First-principles data

Q: What does a mean-field microkinetic model on RPBE//rev-vdW-DF2 (worse than guessing on published processes) give for thermal ALD of Rh on Rh(111) from Rh(EtCp)(CO)2, then H2 (doses: 10 Pa for 2 s then 100 Pa for 10 s, with 5 s purges) (remark: this model missed its lab check; the model has no sink for the precursor's carbon, so any that stays limits growth; no sign that the precursor is stable; near this end, growth that counts as self-limited may still rise with the dose)?
A: The T_max of the ALD window (temperature scan from 50 to 400 °C) is 125 °C.

Task: estimate the a mean-field microkinetic model on r2SCAN+rVV10//rev-vdW-DF2 (worse than guessing on published processes) result for thermal ALD of Ir on Ir(111) from Ir(Me-amd)(CO)2, then O3, then H2 (doses: 10 Pa for 2 s then 100 Pa for 10 s then 100 Pa for 10 s, with 5 s purges, Me-amd: N,N'-dimethylacetamidinate) (remark: this model missed its lab check; the model has no sink for the precursor's carbon, so any that stays limits growth; no sign that the precursor is stable).
Answer: T_max of the ALD window (temperature scan from 50 to 400 °C) 325 °C

Q: What does a mean-field microkinetic model on optB88-vdW//rev-vdW-DF2 (worse than guessing on published processes) give for AB-type thermal ALD of Ru on Ru(0001) (A = [RuCl2(CO)3]2, B = SiH4) (doses: 10 Pa for 2 s then 100 Pa for 10 s, with 5 s purges) (remark: this model missed its lab check; the model has no sink for the precursor's carbon, so any that stays limits growth; no sign that the precursor is stable; some by-products' volatility is assumed)?
A: The T_max of the ALD window (temperature scan from 50 to 400 °C) is 375 °C.

Task: estimate the a mean-field microkinetic model on r2SCAN+rVV10//rev-vdW-DF2 (worse than guessing on published processes) result for three-reactant thermal ALD of molybdenum on the Mo(110) facet, with a Mo(CH2CHCHCH2)3 dose, then an O2 dose, then a H2 dose (doses: 10 Pa for 2 s then 100 Pa for 10 s then 100 Pa for 10 s, with 5 s purges) (remark: this model missed its lab check; depends on steps whose barriers are unknown; the precursor already loosens a ligand as it lands; the model has no sink for the precursor's carbon, so any that stays limits growth; no sign that the precursor is stable; saturation is unsure, as dense layers rebuild the surface; the window has gaps).
Answer: T_max of the ALD window (temperature scan from 50 to 400 °C) 400 °C